DFT results

According to r²SCAN, the Pd-Pt-Ga compound Pd3Pt2Ga2 in C2/m has a Pt–Ga nearest-neighbor distance of 2.56 angstrom and a Pd–Ga nearest-neighbor distance of 2.58 angstrom.
According to r²SCAN, vanadium metal in P6_3/mmc has a V–V nearest-neighbor distance of 2.39 angstrom.
At the r2SCAN+rVV10 level, C4H8GeO8 in P2_1/c shows a H–O nearest-neighbor distance of 1.01 angstrom, a H–C nearest-neighbor distance of 1.09 angstrom, a C–O nearest-neighbor distance of 1.23 angstrom and a Ge–O nearest-neighbor distance of 1.84 angstrom.
According to r²SCAN, AuSn in Fm-3m has an Au–Sn nearest-neighbor distance of 2.85 angstrom.
At the r²SCAN level, Rh2TiGe (rhodium titanium germanide) in I4/mmm shows a Rh–Ge nearest-neighbor distance of 2.67 angstrom and a Rh–Ti nearest-neighbor distance of 2.67 angstrom.
At the r²SCAN level, CaRhIrP2 (calcium rhodium iridium phosphide) in C2/m shows a Rh–P nearest-neighbor distance of 2.28 angstrom, an Ir–P nearest-neighbor distance of 2.30 angstrom and a Ca–P nearest-neighbor distance of 3.03 angstrom.
According to r²SCAN, the Ti-Ru-Pt compound TiRuPt in Amm2 has a Ti–Ru nearest-neighbor distance of 2.61 angstrom, a Ru–Pt nearest-neighbor distance of 2.70 angstrom and a Ti–Pt nearest-neighbor distance of 2.70 angstrom.
At the r2SCAN+U level, V2OF4 in C2/c shows a V–O nearest-neighbor distance of 1.76 angstrom and a V–F nearest-neighbor distance of 1.96 angstrom.